First-principles data

Calculations on substitutional bismuth on the arsenic site (site 3 of 5) in Ga6PAs5 (Pm) (1 in 10) with LAK (remark: doubtful: it includes the strain energy of another functional's geometry) yield a ΔE_sub of 1.6 eV.
Calculations on substitutional platinum on the niobium site in δ′-NbN (1 in 18) with DFT-HSE06 yield a ΔE_sub of 5.6 eV.
Calculations on a sheet of HfNb2Se6 (C2/m) (1 layer) with rev-vdW-DF2 yield a D(E) averaged from about 0.2 eV below to about 0.2 eV above E_F of 0.607 states/eV per atom.
Calculations on Fe6Co (I4/mmm) with DFT-PBEsol yield a C13 of 169.1 GPa, a C33 of 314.5 GPa, a C44 of 124.0 GPa, a maximum spin magnetic moment on a single atom of 2.589 Bohr magnetons, a Poisson's ratio from the Hill-averaged bulk and shear moduli of 0.300 and a polycrystalline longitudinal elastic wave velocity v_l of 6.405 km/s.
Calculations on Hf3TaNi2(110) surface (Fmm2) (8.8 Å film) with DFT-PBEsol yield a D(E) averaged from about 0.2 eV below to about 0.2 eV above E_F of 1.052 states/eV per atom.
With SevenNet-l3i5 (machine-learned potential), we obtain for ordered Zr2Si0.5Ge0.5AsTe2 (I-42m) (remark: doubtful: it includes the strain energy of another functional's geometry) an energy relative to the composition-weighted average of Zr2GeAsTe2 and Zr2SiAsTe2 in their P-4m2 forms of 0.916 meV/atom.
Calculations on Pt3Ag2(110) surface (I4/mmm) (5.9 Å film) with DFT-HSE06 yield a D(E) averaged from about 0.2 eV below to about 0.2 eV above E_F of 0.554 states/eV per atom.
With DFT-HSE06, we obtain for substitutional potassium on the barium site in Ba2SrMgO (P4/mmm) (1 in 12) a D(E) averaged from about 0.4 eV below to about 0.4 eV above E_F of 0.593 states/eV per atom.
With PET-OMat-S (machine-learned potential), we obtain for CaCo4Sn6 (I-42m) an incompressibility of 96 GPa.
With EAM (force field), we obtain for FeAg4Pd2Cu2 (Cm) an isotropic shear modulus μ (Hill approximation) of 39.15 GPa, a polycrystalline Young's modulus (Hill) of 106.5 GPa, an ω_max(Γ) of the simulation cell of 206.3 1/cm, an energy relative to the composition-weighted average of FePd6Cu2 and FeAg6Cu2 in their Fmmm forms of 38.80 meV/atom, a Poisson's ratio from the Hill-averaged bulk and shear moduli of 0.360 and a polycrystalline longitudinal elastic wave velocity v_l of 4.186 km/s.
Calculations on Zr2TaSiC4 (P3m1) with DFT-HSE06 (remark: doubtful: it includes the strain energy of another functional's geometry) yield a heat of formation of -0.1 eV/atom.
Calculations on SnPtGe(110) surface (F-43m) (6.6 Å film) with DFT-HSE06 yield a calculated band-gap energy of 0.0 eV.
Calculations on a (11-20)-cut slab of Mg2LaZn2Sn2 (about 9 Å thick (on the ordered crystal's own axes)) with DFT-PBEsol yield a D(E) averaged from about 0.2 eV below to about 0.2 eV above E_F of 0.419 states/eV per atom.
With DFT (LDA), we obtain for a (110)-cut slab of NbO (about 10 Å thick, with Ta for the outermost Nb) a WF of 3.8 eV.
Calculations on a neutral sulfur vacancy (site 1 of 3) in Hf3Ta2S3Se7 (P3m1) (45-atom cell, from the pure elements) with HSE06+D3(BJ) (remark: doubtful: it includes the strain energy of another functional's geometry) yield a ΔE_f of 3.3 eV.
With DFT-r2SCAN, we obtain for ScAg4 (I4/m) a D(E) averaged from about 0.4 eV below to about 0.4 eV above E_F of 0.337 states/eV per atom.
With DFT-PBEsol, we obtain for Rh5Pt2(100) surface (I4/mmm) (4.0 Å film) a calculated band-gap energy of 0.0 eV.
With r²SCAN+SOC, we obtain for Ta substituting for W in Nb2WTiSi4 (Pmm2) (1 in 4) (remark: doubtful: it includes the strain energy of another functional's geometry) a ΔE_sub of -0.7 eV.
Calculations on TaNb2Al9(100) surface (C2/m) (4.3 Å film) with DFT-PBEsol yield a WF of 4.3 eV.
With DD-r²SCANH, we obtain for FrAsTeO6 (P312) a calculated widest DOS gap near the Fermi level E_F of 6.404 eV and a calculated energy gap between occupied and unoccupied states of 6.404 eV.
With WC, we obtain for TiNi3Zn2(110) surface (P4/mmm) (7.7 Å film) a WF of 4.0 eV.
With DFT-HSE06, we obtain for a neutral Ga-on-Zn antisite (14-fold site) in Pd4Zn2GaSn (P4/mmm) (32-atom cell, from the pure elements) (remark: doubtful: it includes the strain energy of another functional's geometry) a ΔE_f of 0.2 eV.
With DFT-HSE06, we obtain for Ti5In2Sn(100) surface (I4/mmm) (8.3 Å film) a calculated band-gap energy of 0.0 eV.
With r²SCAN+SOC, we obtain for SrMgAl4(10-10) surface (P6/mmm) (16.1 Å film) a WF of 4.1 eV.